First-principles data

We ran r²SCAN+rVV10 on Hg3CdS4 in I-42m and found that its E(VB) − E(VB−1) is 0.00 eV. When Rb3ScF6 in Fm-3m is calculated with r2SCAN, the E(VB) − E(VB−1) is 0.00 eV. When K₅TcO₆ in No. 12 is calculated with r2SCAN, the E(VB) − E(VB−1) is 0.00 eV. When MgCd₅As₂Cl₆ in No. 164 is calculated with r²SCAN+rVV10, the E(VB) − E(VB−1) is 0.06 eV. When C7H17NO2Si in P21 is calculated with r²SCAN+rVV10, the E(VB) − E(VB−1) is 0.00 eV. We ran r2SCAN on SrNb2O6 in P21/c and found that its E(VB) − E(VB−1) is 0.00 eV. When RbLiSnSe2 in C2/m is calculated with r²SCAN+rVV10, the E(VB) − E(VB−1) is 0.39 eV. When Cs3NaMo2O8 in P-3m1 is calculated with r2SCAN, the E(VB) − E(VB−1) is 0.00 eV. We ran r²SCAN+rVV10 on Rb2SiTe3 in C2/m and found that its E(VB) − E(VB−1) is 0.08 eV. We ran r2SCAN on Ac₃AuO₆ in No. 10 and found that its E(VB) − E(VB−1) is 0.12 eV. When Cs6UO6 in R-3 is calculated with r²SCAN+rVV10, the E(VB) − E(VB−1) is 0.00 eV. We ran r²SCAN+rVV10 on Ag4AuBr5 in R3m and found that its E(VB) − E(VB−1) is 0.00 eV. When Li₂BaSnSe₄ in No. 121 is calculated with r²SCAN+rVV10, the E(VB) − E(VB−1) is 0.44 eV. When LaF3 in Pmmn is calculated with r2SCAN, the E(VB) − E(VB−1) is 0.06 eV. We ran r²SCAN+rVV10 on C5H9N2O8Sm in C2221 and found that its E(VB) − E(VB−1) is 0.00 eV. We ran r²SCAN+rVV10 on RbK₃Te₂ in No. 115 and found that its E(VB) − E(VB−1) is 0.00 eV.